Relaxed structures from a DFT study of Ag on Si's site in Si (Fd-3m)

They can include metastable forms, forms that only their symmetry keeps from distorting, and reference structures, such as a clean host or a free molecule. Many lattices were held, and may come from another functional. Learned potentials proposed many of the starting structures, and made any amorphous part.

A supercell with the defect (1 Ag and 215 Si atoms, charge +1), relaxed in HSE06:
216
Lattice="16.3327 0 0 0 0 16.3327 0 -16.3327 0" pbc="T T T"
Si 11.568 -15.665 0.494
Si 14.279 -2.039 0.492
Si 0.66 -15.667 0.683
Si 6.127 -15.655 0.68
Si 8.882 -12.966 0.679
Si 14.277 -12.953 0.685
Si 3.396 -12.935 0.683
Si 0.676 -10.214 0.682
Si 6.131 -10.214 0.681
Si 11.572 -10.21 0.682
Si 3.392 -7.476 0.682
Si 8.853 -7.478 0.687
Si 14.291 -7.484 0.68
Si 6.129 -4.76 0.684
Si 0.641 -4.727 0.676
Si 11.583 -4.745 0.685
Si 3.402 -2.041 0.681
Si 8.868 -2.03 0.684
Si 10.28 -14.363 2.037
Si 4.766 -14.291 2.039
Si 2.022 -11.587 2.042
Si 7.504 -11.587 2.041
Si 12.931 -11.574 2.04
Si 4.763 -8.845 2.042
Si 10.209 -8.848 2.041
Si 15.652 -8.846 2.04
Si 2.019 -6.105 2.039
Si 7.506 -6.102 2.045
Si 12.931 -6.12 2.042
Si 4.763 -3.402 2.042
Si 15.575 -3.331 2.037
Si 2.036 -0.682 2.039
Si 7.492 -0.681 2.04
Si 15.58 -14.364 2.055
Si 10.287 -3.326 2.054
Ag 12.968 -0.644 2.063
Si 8.864 -15.667 3.4
Si 3.396 -15.648 3.395
Si 0.645 -12.962 3.409
Si 6.13 -12.933 3.399
Si 11.586 -12.946 3.401
Si 3.395 -10.214 3.402
Si 8.85 -10.213 3.4
Si 14.289 -10.208 3.398
Si 0.677 -7.48 3.399
Si 6.132 -7.477 3.403
Si 11.567 -7.482 3.399
Si 3.395 -4.761 3.398
Si 8.883 -4.722 3.409
Si 14.275 -4.746 3.403
Si 0.661 -2.027 3.4
Si 6.125 -2.038 3.4
Si 14.304 -15.641 3.627
Si 11.585 -2.031 3.587
Si 2.036 -14.295 4.765
Si 7.496 -14.294 4.755
Si 4.766 -11.567 4.757
Si 10.209 -11.581 4.755
Si 15.641 -11.572 4.765
Si 2.042 -8.843 4.758
Si 7.487 -8.847 4.757
Si 12.927 -8.845 4.756
Si 4.761 -6.123 4.757
Si 10.213 -6.118 4.764
Si 15.65 -6.115 4.756
Si 2.028 -3.402 4.754
Si 7.493 -3.389 4.766
Si 12.951 -3.432 4.843
Si 4.758 -0.675 4.755
Si 10.184 -0.658 4.836
Si 12.907 -14.253 4.853
Si 15.692 -0.706 4.854
Si 6.126 -15.651 6.114
Si 3.404 -12.925 6.117
Si 8.846 -12.93 6.123
Si 0.684 -10.209 6.116
Si 6.124 -10.205 6.12
Si 11.568 -10.211 6.115
Si 3.407 -7.487 6.121
Si 8.843 -7.484 6.118
Si 14.289 -7.482 6.115
Si 0.678 -4.763 6.124
Si 6.127 -4.765 6.117
Si 3.397 -2.041 6.113
Si 0.714 -15.642 6.174
Si 11.553 -15.638 6.187
Si 14.302 -12.9 6.176
Si 11.557 -4.79 6.166
Si 14.305 -2.056 6.189
Si 8.824 -2.047 6.167
Si 4.768 -14.287 7.474
Si 10.186 -14.275 7.518
Si 15.66 -14.286 7.508
Si 2.044 -11.568 7.48
Si 7.483 -11.565 7.48
Si 12.92 -11.549 7.508
Si 4.765 -8.848 7.484
Si 10.206 -8.849 7.473
Si 15.652 -8.847 7.472
Si 2.044 -6.128 7.48
Si 7.482 -6.128 7.48
Si 12.936 -6.144 7.504
Si 4.759 -3.405 7.471
Si 10.202 -3.409 7.504
Si 15.669 -3.422 7.523
Si 2.066 -0.688 7.508
Si 7.464 -0.673 7.504
Si 12.929 -0.68 7.514
Si 3.422 -15.646 8.849
Si 6.122 -12.925 8.84
Si 3.403 -10.209 8.845
Si 8.844 -10.202 8.839
Si 14.296 -10.195 8.85
Si 0.684 -7.494 8.837
Si 6.124 -7.487 8.846
Si 11.563 -7.503 8.847
Si 3.408 -4.768 8.84
Si 6.108 -2.048 8.847
Si 8.828 -15.648 8.861
Si 14.296 -15.647 8.86
Si 0.693 -12.921 8.856
Si 11.562 -12.915 8.862
Si 8.835 -4.775 8.852
Si 14.294 -4.783 8.862
Si 0.699 -2.046 8.863
Si 11.565 -2.048 8.858
Si 2.059 -14.285 10.205
Si 7.47 -14.284 10.215
Si 12.931 -14.282 10.207
Si 4.764 -11.569 10.207
Si 10.201 -11.553 10.213
Si 15.658 -11.557 10.205
Si 2.042 -8.85 10.207
Si 7.486 -8.846 10.207
Si 12.93 -8.848 10.21
Si 4.765 -6.126 10.208
Si 10.2 -6.141 10.2
Si 15.659 -6.144 10.212
Si 2.058 -3.409 10.215
Si 7.471 -3.41 10.202
Si 12.928 -3.414 10.206
Si 4.764 -0.681 10.211
Si 10.198 -0.682 10.205
Si 15.663 -0.679 10.206
Si 0.695 -15.646 11.556
Si 6.111 -15.648 11.571
Si 11.561 -15.646 11.553
Si 3.409 -12.927 11.576
Si 8.835 -12.917 11.564
Si 14.295 -12.918 11.557
Si 0.683 -10.206 11.575
Si 6.124 -10.207 11.568
Si 11.565 -10.196 11.572
Si 3.403 -7.488 11.569
Si 8.844 -7.492 11.576
Si 14.297 -7.504 11.571
Si 0.692 -4.777 11.561
Si 6.121 -4.767 11.576
Si 11.562 -4.78 11.553
Si 3.417 -2.046 11.573
Si 8.831 -2.046 11.552
Si 14.295 -2.045 11.55
Si 4.76 -14.291 12.942
Si 10.201 -14.285 12.912
Si 15.667 -14.277 12.901
Si 2.044 -11.569 12.933
Si 7.482 -11.564 12.939
Si 12.937 -11.556 12.914
Si 15.652 -8.856 12.944
Si 4.765 -8.848 12.932
Si 10.208 -8.845 12.943
Si 2.044 -6.128 12.937
Si 7.485 -6.127 12.934
Si 12.923 -6.143 12.91
Si 4.769 -3.403 12.945
Si 10.19 -3.42 12.896
Si 15.656 -3.408 12.905
Si 2.056 -0.674 12.913
Si 7.469 -0.688 12.911
Si 12.929 -0.68 12.897
Si 14.3 -15.644 14.234
Si 14.299 -4.788 14.246
Si 0.702 -2.053 14.25
Si 11.558 -2.057 14.228
Si 3.397 -15.654 14.299
Si 8.822 -15.644 14.25
Si 0.68 -12.932 14.29
Si 6.125 -12.93 14.298
Si 11.56 -12.909 14.253
Si 3.403 -10.207 14.293
Si 8.847 -10.209 14.301
Si 14.291 -10.22 14.303
Si 0.682 -7.488 14.298
Si 6.124 -7.486 14.295
Si 11.573 -7.484 14.299
Si 3.402 -4.765 14.299
Si 8.849 -4.764 14.292
Si 6.134 -2.042 14.302
Si 12.949 -14.269 15.581
Si 15.644 -6.119 15.649
Si 12.909 -3.433 15.578
Si 10.18 -0.706 15.573
Si 15.677 -0.663 15.578
Si 2.028 -14.295 15.659
Si 7.492 -14.299 15.653
Si 4.76 -11.57 15.657
Si 10.217 -11.577 15.655
Si 15.651 -11.586 15.662
Si 2.041 -8.849 15.657
Si 7.489 -8.842 15.66
Si 12.933 -8.85 15.654
Si 4.765 -6.125 15.658
Si 10.213 -6.115 15.66
Si 2.035 -3.396 15.654
Si 7.5 -3.404 15.662
Si 4.764 -0.682 15.653
